amorphous SiO2 film surface with an areal OH density of 4.1/nm², HfCl4 adsorbed on a full inhibitor layer of (3-aminopropyl)triethoxysilane (bound by APTES + H* → SiC7H18NO2* + C2H6O; 1.4 per nm²), A = 1.45 nm² per cell
functional: rev-vdW-DF2//r²SCAN+rVV10
remark: not checked against measurements; one patch of a glass that a learned potential made; the slab has a lower form
energy change on adsorption of the intact molecule (negative if bound): -0.64 eV

a-In-Zn-O (cation ratio In:Zn = 1:3), Zn atom (bonded to 4 O; 3.79 Å from the defect) at an O vacancy holding one H (charge -1; as H on metal; the missing O was bonded to 1 In and 3 Zn; nearest metals Zn at 2.0 Å, Zn at 2.1 Å, Zn at 2.4 Å, In at 2.5 Å and Zn at 3.1 Å)
functional: LAK on r²SCAN geometries
remark: such values missed their lab check; a learned potential made the glass; it may ionize in a larger cell; metals trap two of the electrons, and in HSE06 such forms are almost never as stable as charge +1; includes a lasting rearrangement of the glass
C_Q(⁶⁷Zn): 14.2 MHz

isolated neutral Mn–La atom pair, lowest state identified, spin-unrestricted SCF
functional: scalar-relativistic r²SCAN
number of excess majority-spin electrons at a distance of 0.9 Å: 0.00
number of excess majority-spin electrons at a distance of 1 Å: 0.00
number of excess majority-spin electrons at a distance of 1.1 Å: 0.00
number of excess majority-spin electrons at a distance of 1.2 Å: 0.00
number of excess majority-spin electrons at a distance of 1.3 Å: 0.00
number of excess majority-spin electrons at a distance of 1.4 Å: 0.00

Sn on Ga's site with added H near the interface of amorphous HfO2 on amorphous InGaZnO4, 6.2 Å into the amorphous InGaZnO4 from interface 1
functional: hybrid DFT (HSE06)
remark: one site in one model; this method missed its lab check
isotropic Sn-119 hyperfine coupling constant of the atom with the largest spin density, charge state +1: -16031.1 MHz

the reaction CH2CC* → CHCC* + H* on Si-terminated C49-TiSi2(021) (axes a < c < b)
functional: RPBE//rev-vdW-DF2
remark: not checked against measurements
reaction energy at infinite separation of the adsorbed species: -0.06 eV

monoclinic HfO2(-111) fluorinated to 18.3 F atoms/nm², O atom (bonded to Ru; one of 3 alike) of intact adsorbed RuO4, adsorbed at an areal density of 0.76/nm²
functional: r²SCAN ΔSCF on r²SCAN+rVV10 geometries
remark: not checked against measurements; the surface is metastable, as it has a lower form; a bond of the surface opens
initial-state term of ΔEB(O 1s) relative to O attached to Ru in RuO4 gas: 1.35 eV

the reaction cyclo[C(CHCH)CHCHCHCHCH]* + O* → cyclo[C(CHCH)CCHCHCHCH]* + OH* on Mo(321)
functional: harmonic transition-state theory on r²SCAN+rVV10//rev-vdW-DF2
remark: the same calculation in rev-vdW-DF2 missed its lab check on barriers; the barrier may be too low, as DFT didn't follow the whole path; a lower minimum lies just before the saddle
log10 of the forward rate constant in s⁻¹ at 200 °C, per site at unit coverages: -1.3
log10 of the forward rate constant in s⁻¹ at 300 °C, per site at unit coverages: 1.2
log10 of the forward rate constant in s⁻¹ at 400 °C, per site at unit coverages: 2.9

a free-standing (110) film of 8 cation layers cut from monoclinic (P21/c) Hf0.5Zr0.5O2, Hf and Zr in alternate planes, with 3 H2O taken up on each face per 38 Å² cell
functional: r²SCAN+rVV10
remark: not checked against measurements; sensitive to the arrangement of H
average bond length d of OH with 3 cation neighbors on the lower-vacuum-level side: 2.27 Å
mean Bader charge on OH coordinated to 3 cations on the lower-vacuum-level side: -0.69 e
average bond length of H2O bonded to 1 cation on the surface with the lower vacuum level: 2.20 Å
average Bader charge of H2O bonded to 1 cation on the surface with the lower vacuum level: -0.01 e

adatom of Au on free-standing puckered monolayer GeS
functional: r²SCAN+rVV10
remark: not checked against measurements
binding energy of the free neutral atom to the sheet (positive if bound): 1.94 eV

fluorite-type CoSi2 in Fm-3m, Au migration by the vacancy mechanism, path: the lowest for long-range travel, on Co's site, paired with a vacancy of Co
functional: DFT (r2SCAN)
remark: not checked against measurements
lowest eigenvalue of the saddle-point elastic dipole tensor relative to the orientation-averaged ground state (positive for lattice expansion): 2.9 eV
ΔP2 (ΔP1 ≤ ΔP2 ≤ ΔP3), principal values of the saddle-point elastic dipole minus the orientation-averaged ground-state dipole, positive = expansive: 5.3 eV
maximum eigenvalue of the elastic dipole difference P_saddle − ⟨Pgs⟩, with ⟨ ⟩ the average over orientations (positive = expansive): 9.3 eV

gaseous Al(OH), name: hydroxoaluminium
functional: CCSD(T)//ωB97X-D3(BJ)
remark: not checked against measurements
vertical IP: 9.07 eV
adiabatic ionization energy: 8.97 eV

β-N4Si3, pair made of oxygen incorporated on the nitrogen sublattice and a vacancy on the nitrogen sublattice, charge -1, spin 1/2, on the N site with 3 Si at a mean 1.73 Å and the N site with 3 Si at a mean 1.74 Å, about Cs symmetry, nucleus: Si with 2 N at 1.90 to 1.91 Å and 2 Si at 2.33 Å, with the most spin
functional: r²SCAN on HSE06 geometries
Voronoi spin population of the atom: 0.611 electrons

bare RuAl(110) surface, surface Ru atom (bonded to 6 Al and 4 Ru, and to 2 C of the adsorbate; 0.2 Å above the adsorbate-free surface's top heavy atom) beside intact adsorbed thiophene, adsorbed at an areal density of 1.00/nm²
functional: PBEsol ΔSCF on r²SCAN+rVV10 geometries
remark: its lab check passed, but had no case like this; its calibration, in a metal, may not carry over; at best metastable, as a reacted form is lower
binding energy of the Ru 3d5/2 photoemission line (zero at the Fermi level, calibrated using one measured line): 278.96 eV

C in Fd-3m, vacancy-type Frank partial dislocation, Burgers vector 1/3⟨111⟩, line along ⟨110⟩, fault plane (111), core structure: 5/7 ring, with every atom fourfold, dipole array with cores 11 Å apart
functional: DFT (r2SCAN)
remark: the same calculation in HSE06 missed its lab check
E_HOMO − E_VBM(bulk), with bulk Eg = 4.38 eV: 0.13 eV
E_LUMO − E_VBM(bulk) (bulk Eg = 4.38 eV): 3.75 eV

zinc-blende InP in F-43m, B on P's site, charge -2, no free-carrier scattering
functional: r²SCAN + T-matrix and Boltzmann transport
remark: this method missed its lab check on dopants that give free carriers; the defect's scattering is probably a little low
defect concentration giving ΔκL/κL,0 = −10% at 300 K: 1.2e+19 cm⁻³
defect concentration giving ΔκL/κL,0 = −50% at 300 K: 2e+20 cm⁻³

4H-CSi, pair made of boron incorporated on the carbon sublattice and oxygen in an interstitial position, most favourable atomic arrangement for each defect charge
functional: hybrid DFT (HSE06)
remark: not checked against measurements
minimum eigenvalue of the elastic dipole tensor P(q = +2), electron chemical potential at the VBM (positive for a defect that expands the host): 5.2 eV
elastic dipole P_mid (intermediate eigenvalue, positive for outward expansion of the crystal), charge +2, EF = VBM: 16.7 eV
highest principal component of the elastic dipole tensor, P_max (charge state +2, Fermi level at the valence band maximum, positive for expansion of the host): 28.8 eV